At the PBEsol on HSE06 bands + spin-orbit coupling level, cubic distrontium silicide (Fm-3m) (+0.8% biaxial strain in the (001) plane) shows a one-third of the trace of the electron mobility tensor at 300 K of 65.76 cm²/Vs, a mean μe in the strained plane at 300 K of 66.31 cm²/Vs, an electron drift mobility at 300 K, perpendicular to the strain plane of 64.67 cm²/Vs, a 300 K hole mobility μp, avg. over crystal directions of 16.04 cm²/Vs, an average hole drift mobility in the plane of strain at 300 K of 15.78 cm²/Vs and a mobility of holes along the normal to the strained plane at T = 300 K of 16.56 cm²/Vs. According to PBEsol on HSE06 bands + spin-orbit coupling, MgHfN₂ (R-3m) (at 5 GPa) has a one-third of the trace of the electron mobility tensor at 300 K of 306.2 cm²/Vs, a basal-plane electron mobility at 300 K of 312.4 cm²/Vs, a c-axis electron mobility μn (300 K) of 293.9 cm²/Vs, a 300 K hole mobility μp, avg. over crystal directions of 96.69 cm²/Vs, a hole drift mobility μp (⊥ c, T = 300 K) of 112.6 cm²/Vs and a hole mobility along the c axis at 300 K of 64.83 cm²/Vs. At the PBEsol on HSE06 bands + spin-orbit coupling level, GeSi7 (P-4m2) (-4.5% uniaxial strain along [001]) shows a one-third of the trace of the electron mobility tensor at 300 K of 1381 cm²/Vs, a μn (∥ stress, 300 K) of 225.6 cm²/Vs, a mean transverse electron mobility (⊥ to the loading axis, 300 K) of 1959 cm²/Vs, a 300 K hole mobility μp, avg. over crystal directions of 6386 cm²/Vs, a μh along the stress axis at 300 K of 6858 cm²/Vs and a mean hole mobility transverse to the applied stress at 300 K of 6150 cm²/Vs. According to PBEsol on HSE06 bands + spin-orbit coupling, wurtzite cadmium sulfide (P6₃mc) (+1.5% uniaxial strain along [1-100]) has a one-third of the trace of the electron mobility tensor at 300 K of 382.9 cm²/Vs, a μn (∥ stress, 300 K) of 396.4 cm²/Vs, a mean transverse electron mobility (⊥ to the loading axis, 300 K) of 376.2 cm²/Vs, a 300 K hole mobility μp, avg. over crystal directions of 28.70 cm²/Vs, a μh along the stress axis at 300 K of 20.27 cm²/Vs and a mean hole mobility transverse to the applied stress at 300 K of 32.91 cm²/Vs. When unstrained CdS (P63mc) is measured, the electron mobility is 0.034 m²/(V s) (300 K, intrinsic) and the hole mobility is 0.005 m²/(V s), or 50 cm²/(V s) (300 K, pure).